First-principles data

monoclinic HfO2(001) after amination to coverages of 3.8 nm⁻² bridging NH2 and 3.8 nm⁻² bridging OH, reaction O-H* + HfCl4 → O-HfCl3* + HCl, 1.06 nm² cell by r²SCAN+rVV10 (remark: the slab has a lower form) → length of the new Hf-O bond in the product 2.13 Å
a-SiO2 (4.1 OH/nm²), reaction O-H* + RuCpEt(CO)2 → O-RuEt(CO)2* + CpH (RuCpEt(CO)2 = dicarbonyl(cyclopentadienyl)(ethyl)ruthenium) at a full inhibitor layer of acetic acid (bound by AcOH + OH* → C2H3O2* + H2O; 3.4 per nm²), less one molecule per cell,, 1.45 nm² cell, gas at 10 Pa by transition-state theory on optB88-vdW//r²SCAN+rVV10 (remark: not checked against measurements; one patch of a glass that a learned potential made; the slab has a lower form; with estimated vibrations) → log10 of the net rate per site in s⁻¹, ignoring competing reactions (150 °C) -7.1, log10 of the net rate per site in s⁻¹, ignoring competing reactions (250 °C) -5.9, log10 of the net rate per site in s⁻¹, ignoring competing reactions (350 °C) -5.1
clean ruthenium (10-10) surface, reaction MoCl5 → MoCl4* + Cl* at a full inhibitor layer of (dimethylamino)trimethylsilane (bound by SiMe3(NMe2) → SiC5H14N* + ½ H2; 2.2 per nm²), less one molecule per cell,, 0.92 nm² cell, gas at 10 Pa by transition-state theory on r²SCAN+rVV10 (remark: not checked against measurements; r2SCAN+rVV10's magnetism here may be an artefact; the product can fall back, so it assumes a further step that takes 1 s; with estimated vibrations) → log10 of the net rate per site in s⁻¹, ignoring competing reactions (250 °C) 2.2, log10 of the net rate per site in s⁻¹, ignoring competing reactions (400 °C) 1.8, log10 of the net rate per site in s⁻¹, ignoring competing reactions (550 °C) 1.5
wurtzite CoO(0001) with 5.7 bridging OH per nm² (a model of native cobalt oxide), reaction C6H11* + H2O → C6H12O + H* at a full inhibitor layer of 3-hexyne (bound by hexyne + H* → C6H11*; 2.8 per nm²), 1.40 nm² cell by r²SCAN+rVV10 (remark: this method missed its lab check on layers' densities and losses) → reaction energy (from the separated reactants to the adsorbed products) -0.26 eV, reaction energy (from the separated reactants to the separated products) 1.01 eV, desorption energy of the gaseous product 1.27 eV
amorphous Si3N4 with 4.3 NH2 and 4.3 NH per nm², carrying the product of N-H* + Ru(acac)3 → N-Ru(acac)2* + Hacac, reaction Ru(acac)2* + H2 → RuH(acac)* + Hacac, 2.33 nm² cell by rev-vdW-DF2//r²SCAN+rVV10 (remark: not checked against measurements; a higher saddle may lie on the way; an approximate top, which may be no true saddle; its edge-sharing tetrahedra may be unusually reactive; one patch of a glass that a learned potential made; the slab has a lower form) → activation barrier (from the adsorbed state) 1.22 eV, transition-state energy (relative to the separated reactants) 1.13 eV
TiN(111) terminated by a full O overlayer where the next N plane would sit, with one H per three O, reaction O-[C6H11]* + Hf(NMe2)4 → O-Hf(NMe2)3* + [C6H11]NMe2 (Hf(NMe2)4 = tetrakis(dimethylamido)hafnium) at a full inhibitor layer of 3-hexyne (bound by hexyne + H* → C6H11*; 3.1 per nm²), less one molecule per cell,, 1.62 nm² cell, gas at 10 Pa by transition-state theory on rev-vdW-DF2//r²SCAN+rVV10 (remark: not checked against measurements; a surface atom is drawn up, over an unknown barrier; from a constrained structure, not a true saddle; other bonds change too; the final products' energy is unknown; with estimated vibrations) → log10 of the net rate per site in s⁻¹, ignoring competing reactions (150 °C) -42.7, log10 of the net rate per site in s⁻¹, ignoring competing reactions (250 °C) -35.5, log10 of the net rate per site in s⁻¹, ignoring competing reactions (350 °C) -30.7
Al2O3 (amorphous, bare surface), reaction [C6H6N]* + Ru(tmm)(CO)3 → [C6H6N]Ru(tmm)(CO)2* + CO (Ru(tmm)(CO)3 = tricarbonyl(trimethylenemethane)ruthenium) at a full inhibitor layer of aniline (bound by aniline → C6H6N* + H*; 2.7 per nm²), 1.11 nm² cell, gas at 10 Pa by transition-state theory on rev-vdW-DF2//r²SCAN+rVV10 (remark: not checked against measurements; an unconfirmed saddle; one patch of a glass that a learned potential made; with estimated vibrations) → Arrhenius activation energy of the reaction from the adsorbed state (250 °C) 2.17 eV, log10 of the rate constant of the reaction from the adsorbed state in s⁻¹ (250 °C) -6.7, log10 of the reverse rate constant in s⁻¹ (250 °C) 7.9, log10 of the reaction probability per collision (250 °C) -17.0
W(110)-(2×1)-O (0.5 ML, threefold hollow sites), reaction HfCl4 → HfCl3* + Cl* at a full inhibitor layer of aniline (bound by aniline → C6H6N* + ½ H2; 3.5 per nm²), less one molecule per cell,, 1.70 nm² cell, gas at 10 Pa by transition-state theory on r²SCAN+rVV10 (remark: not checked against measurements; the product can fall back, so it assumes a further step that takes 1 s; with estimated vibrations) → log10 of the net rate per site in s⁻¹, ignoring competing reactions (150 °C) 2.8, log10 of the net rate per site in s⁻¹, ignoring competing reactions (250 °C) -0.3, log10 of the net rate per site in s⁻¹, ignoring competing reactions (350 °C) -2.4